Simulation summary

Crystal & Space group & Case & Functional & Remark & Result \\
\hline
LaPt$_2$PdSi$_2$ & P-3m1, no. 164 & - & PBEsol+DMFT & - & largest lasting moment of a d shell in the paramagnet 0.023 μB; largest instantaneous moment of a d shell 0.754 μB; mass enhancement of the quasiparticles 1.006 \\
YRu$_2$Ge$_2$ & I4/mmm, no. 139 & - & PBEsol+DMFT & - & largest lasting moment of a d shell in the paramagnet 0.064 μB; largest instantaneous moment of a d shell 1.453 μB; mass enhancement of the quasiparticles 1.094 \\
ScAgCr$_2$O$_8$ & I-4m2, no. 119 & neutral O vacancy (3-fold site), 36-site supercell & PBEsol+DMFT & - & largest lasting moment of a d shell in the paramagnet 1.608 μB; largest instantaneous moment of a d shell 2.140 μB \\
Mg2CuAs2O8 & P-1 & neutral He interstitial, 26-atom cell & PBEsol+DMFT & - & largest lasting moment of a d shell in the paramagnet 0.870 μB; largest instantaneous moment of a d shell 0.943 μB \\
Zr$_4$VC$_2$N$_3$ & Imm2, no. 44 & - & PBEsol+DMFT & - & largest lasting moment of a d shell in the paramagnet 0.439 μB; largest instantaneous moment of a d shell 1.848 μB \\
CaYNi$_2$As$_2$ & P6$_3$/mmc, no. 194 & neutral antisite Y on the Ca sublattice, 36-site supercell & PBEsol+DMFT & - & largest lasting moment of a d shell in the paramagnet 0.058 μB; largest instantaneous moment of a d shell 0.958 μB \\
LiZrMn2Se6 & P-3m1 & - & PBEsol+DMFT & - & largest lasting moment of a d shell in the paramagnet 3.482 μB; largest instantaneous moment of a d shell 3.674 μB \\
Z-phase NbCrN & - & - & PBEsol+DMFT & - & largest lasting moment of a d shell in the paramagnet 0.111 μB; largest instantaneous moment of a d shell 1.916 μB \\
KFeMo$_2$O$_8$ & P-3m1, no. 164 & neutral interstitial K, 36-site supercell & PBEsol+DMFT & - & largest lasting moment of a d shell in the paramagnet 4.651 μB; largest instantaneous moment of a d shell 4.687 μB \\
Mg$_4$NiO$_5$(100) slab & C2/m, no. 12 & 8.6 Å thick & PBEsol+DMFT & - & largest lasting moment of a d shell in the paramagnet 1.856 μB; largest instantaneous moment of a d shell 1.893 μB \\
V$_6$IrAu & Pm-3, no. 200 & - & PBEsol+DMFT & - & largest lasting moment of a d shell in the paramagnet 0.261 μB; largest instantaneous moment of a d shell 1.904 μB; mass enhancement of the quasiparticles 1.308 \\
RuO2 & Pa-3 & - & PBEsol+DMFT & - & largest lasting moment of a d shell in the paramagnet 0.479 μB; largest instantaneous moment of a d shell 1.664 μB \\
Sr$_3$CuPtO$_6$ & C2/c, no. 15 & In incorporated on the Pt sublattice, 1-in-4 replacement & PBEsol+DMFT & not the ground state & largest lasting moment of a d shell in the paramagnet 0.770 μB; largest instantaneous moment of a d shell 0.927 μB \\
MnBiSe$_2$I & C2/m, no. 12 & Si incorporated on the Bi sublattice, dopant: Si, 16.7% & PBEsol+DMFT & not the ground state & largest lasting moment of a d shell in the paramagnet 4.841 μB; largest instantaneous moment of a d shell 4.858 μB \\
HfMn$_3$Pt$_{12}$ & P4/mmm, no. 123 & neutral Pt vacancy (site 2 of 5), 32-site supercell & PBEsol+DMFT & - & largest lasting moment of a d shell in the paramagnet 4.019 μB; largest instantaneous moment of a d shell 4.123 μB \\
ZrVS$_2$Se$_2$ & P2/m, no. 10 & ultrathin sheet, 2-layer-thick film & PBEsol+DMFT & - & largest lasting moment of a d shell in the paramagnet 1.045 μB; largest instantaneous moment of a d shell 1.958 μB; mass enhancement of the quasiparticles 1.841 \\
Co$_5$Cu(11-20) slab & P-6m2, no. 187 & 3.7 Å thick & PBEsol+DMFT & - & largest lasting moment of a d shell in the paramagnet 1.612 μB; largest instantaneous moment of a d shell 1.878 μB; mass enhancement of the quasiparticles 5.396 \\
Mn6Co5Ni & Immm & - & PBEsol+DMFT & - & largest lasting moment of a d shell in the paramagnet 3.321 μB; largest instantaneous moment of a d shell 3.530 μB \\
Na2CdMnCl6 & R3 & - & PBEsol+DMFT & - & largest lasting moment of a d shell in the paramagnet 4.869 μB; largest instantaneous moment of a d shell 4.882 μB \\
Co21Ga2B6 & Fm-3m & C substituting for B, 1 in 6 & PBEsol+DMFT & - & largest lasting moment of a d shell in the paramagnet 0.667 μB; largest instantaneous moment of a d shell 1.620 μB \\
LaMn$_2$GeSi(100) slab & I4mm, no. 107 & 8.0 Å thick & PBEsol+DMFT & - & largest lasting moment of a d shell in the paramagnet 2.835 μB; largest instantaneous moment of a d shell 3.141 μB \\
B20 NiSi & - & Co incorporated on the Ni sublattice, dopant: Co, 25% & PBEsol+DMFT & - & largest lasting moment of a d shell in the paramagnet 0.022 μB; largest instantaneous moment of a d shell 1.313 μB \\
Ti3Ga5 & Pmmm & neutral Ga vacancy (site 1 of 4), 32-atom cell & PBEsol+DMFT & - & largest lasting moment of a d shell in the paramagnet 0.343 μB; largest instantaneous moment of a d shell 1.650 μB \\
NiV$_2$O$_6$(010) slab & Amm2, no. 38 & 5.3 Å thick & PBEsol+DMFT & - & largest lasting moment of a d shell in the paramagnet 1.876 μB; largest instantaneous moment of a d shell 1.919 μB \\